Within transition-state theory on rev-vdW-DF2//r2SCAN+rVV10, the reaction O-H* + Ru(EtCp)2 → O-Ru(EtCp)* + EtCpH (Ru(EtCp)2 = bis(ethylcyclopentadienyl)ruthenium) at a full inhibitor layer of aniline (bound by aniline + OH* → C6H6N* + H2O; 4.6 per nm²), less one molecule per cell, on (-111) facet of monoclinic HfO2 bearing 2.3 terminal and 2.3 bridging hydroxyl (OH) groups per square nanometer (10 Pa gas pressure, 1.31 nm² cell) (remark: not checked against measurements; from a constrained structure, not a true saddle; the final products' energy is unknown; with estimated vibrations) is found to have a common logarithm of the net per-site reaction rate in s⁻¹ at 150 °C, competition from other reactions ignored of -69.6, a common logarithm of the net per-site reaction rate in s⁻¹ at 250 °C, competition from other reactions ignored of -56.5 and a common logarithm of the net per-site reaction rate in s⁻¹ at 350 °C, competition from other reactions ignored of -47.6.
The reaction Ru(tmm)(CO)3 → Ru(tmm)(CO)2* + CO (Ru(tmm)(CO)3 = tricarbonyl(trimethylenemethane)ruthenium) at a full inhibitor layer of (dimethylamino)dimethyl(octyl)silane (bound by SiMe2(nOct)(NMe2) + H* → SiC10H23* + C2H7N; 2.8 per nm²) on amorphous SiO2 with 4.1 OH per nm² (1.45 nm² cell, gas at 10 Pa) was studied in transition-state theory on rev-vdW-DF2//r2SCAN+rVV10 (remark: not checked against measurements; from a constrained structure, not a true saddle; one patch of a glass that a learned potential made; the final products' energy is unknown; the slab has a lower form; with estimated vibrations), where its common logarithm of the net per-site reaction rate in s⁻¹ at 150 °C, competition from other reactions ignored equals -46.8, its common logarithm of the net per-site reaction rate in s⁻¹ at 250 °C, competition from other reactions ignored equals -38.2 and its common logarithm of the net per-site reaction rate in s⁻¹ at 350 °C, competition from other reactions ignored equals -32.3.
The reaction Y(MeCp)3 → C18H20Y* + H* (by C-H scission; Y(MeCp)3 = tris(methylcyclopentadienyl)yttrium) on clean tungsten (110) surface (10 Pa gas pressure, 1.13 nm² cell) was studied in transition-state theory on r2SCAN+rVV10 (remark: this method missed its lab check on sticking probabilities; crowded by its periodic images; the adsorbed molecule has a nearly broken bond), where its common logarithm of the net per-site reaction rate in s⁻¹ at 150 °C, competition from other reactions ignored equals 4.2, its common logarithm of the net per-site reaction rate in s⁻¹ at 250 °C, competition from other reactions ignored equals 4.1, its common logarithm of the net per-site reaction rate in s⁻¹ at 350 °C, competition from other reactions ignored equals 4.1 and its common logarithm of the net per-site reaction rate in s⁻¹ at 450 °C, competition from other reactions ignored equals 4.0.
Within transition-state theory on r2SCAN+rVV10, the reaction Si2Cl6 → SiCl3* + SiCl3* at a full inhibitor layer of butanethiol (bound by BuSH → C4H9S* + ½ H2; 5.6 per nm²) on bare (100) face of TiN (10 Pa gas pressure, 1.78 nm² cell) (remark: not checked against measurements; from a constrained structure, not a true saddle; the final products' energy is unknown; the inhibitors move aside, over an unknown barrier; the reference layer relaxed to a lower form; with estimated vibrations) is found to have a common logarithm of the net per-site reaction rate in s⁻¹ at 250 °C, competition from other reactions ignored of -58.7, a common logarithm of the net per-site reaction rate in s⁻¹ at 400 °C, competition from other reactions ignored of -45.9 and a common logarithm of the net per-site reaction rate in s⁻¹ at 550 °C, competition from other reactions ignored of -37.7.